Computed values

Task: estimate the ωB97M-V//r2SCAN+rVV10 result for the etch step *Hf + *OH + HBr(g) → *Hf-Br + H2O(g) (HBr turning OH into H2O; once the site has reacted with 1 HBr) on bare a-HfO₂ (1.19 nm² surface cell) (remark: not checked against measurements; one patch of a glass that a learned potential made; the barrier may be largely the molecule's release from another site).
Answer: Ea from the adsorbed state 1.61 eV, energy of the transition state relative to the isolated reactants 0.93 eV and reverse activation barrier relative to the adsorbed products 0.86 eV

Task: estimate the r2SCAN+rVV10 result for the reaction N-HfCl3* + NH3 + NH3 → N-HfCl2(NH2)* + NH3·HCl (co-reactant's ligand exchange; following N-H* + HfCl4 → N-HfCl3* + HCl; the grafted Hf is bonded to one N and three NH2 of the surface) on β-Si3N4(0001) with 6.0 NH2 and 6.0 NH per nm² (1.50 nm² cell) (remark: this method missed its lab check on barriers).
Answer: Ea from the adsorbed state 0.57 eV, apparent activation energy (TS relative to the separated reactants) -0.37 eV and Ea,rev (from an intermediate) 0.43 eV

Q: What does HSE06-D3(BJ)//r2SCAN+rVV10 with a ωB97M-V cluster correction give for the etch step (*O)GeF3 + HCl(g) → *OH + GeClF3(g) (HCl breaking the last Ge-O back bond; once the site has reacted with 2 HF; Ge in place of the reacting Si atom; the site also has a dative bond to *OH) on α-cristobalite SiO₂(101) surface with 4.9 single silanols/nm² (1.63 nm² surface cell) (remark: r2SCAN+rVV10 missed its lab check on barriers)?
A: The Ea (from the adsorbed state) is 1.21 eV, the E(TS) − E(separated reactants) is 0.80 eV and the Ea,rev (from adsorbed products) is 1.31 eV.

Task: estimate the HSE06-D3(BJ)//r2SCAN+rVV10 result for the reaction aniline → NHPh* + H* (by N-H scission) on amorphous Ta₂O₅ surface with an OH density of 4.7 nm⁻² (1.27 nm² supercell) (remark: r2SCAN+rVV10 missed its lab check on barriers; one patch of a glass that a learned potential made; the slab has a lower form).
Answer: activation barrier relative to the adsorbed state 1.47 eV and apparent barrier (transition state vs. separated reactants) -0.15 eV

Task: estimate the rev-vdW-DF2//r2SCAN+rVV10 result for the reaction O-H* + O-SiH2I* → (O)2SiH2* + HI (later ligand exchange; following O-H* + SiH2I2 → O-SiH2I* + HI; the grafted Si is bonded to one O of the surface) on hydroxylated (0001) surface of α-Al₂O₃ with a bridging OH density of 15.3 nm⁻² (1.37 nm² surface cell) (remark: r2SCAN+rVV10 missed its lab check on barriers; a lower path may exist; the products lie above the transition state; the saddle covers only part of the step).
Answer: activation barrier 0.63 eV

Q: What does rev-vdW-DF2//r2SCAN+rVV10 give for the reaction 2 P (top layer) → P2(g) + a dimer vacancy (desorption of a group V dimer) at the two atoms of one dimer (bare P and bare P) on clean Si(001)-2×1, strained by +3.0% in its plane (2.51 nm² cell) (remark: not checked against measurements; its electronic state is in doubt; no saddle was found)?
A: The activation energy from the start of the reaction path is 4.53 eV and the energetic span δE, max(Ej − Ei) with state j after state i, desorption included is 4.66 eV.

Q: What does r2SCAN+rVV10 give for the reaction Si-H* + SiMe3Cl → Si-Cl* + SiHMe3 (ligand's swap with surface hydrogen) on Si(100)-(2×1), with one H on each dimer atom (1.18 nm² cell) (remark: not checked against measurements; the saddle covers only part of the step)?
A: The Ea from the adsorbed state is 1.62 eV, the apparent activation energy (TS relative to the separated reactants) is 1.32 eV, the Ea,rev (from adsorbed products) is 1.37 eV and the energetic span δE, max(Ej − Ei) with state j after state i, desorption included is 1.62 eV.

Q: What does RPBE//r2SCAN+rVV10 give for the reaction Ru(C6H6)(chd) → Ru(C6H6)* + chd* (Ru(C6H6)(chd) = (benzene)(1,3-cyclohexadiene)ruthenium) on Mo (110), bare (1.12 nm² supercell) (remark: r2SCAN+rVV10 missed its lab check on barriers; crowded by its periodic images; from a constrained structure, not a true saddle; the adsorbed molecule has a nearly broken bond)?
A: The activation barrier relative to the adsorbed state is 1.23 eV.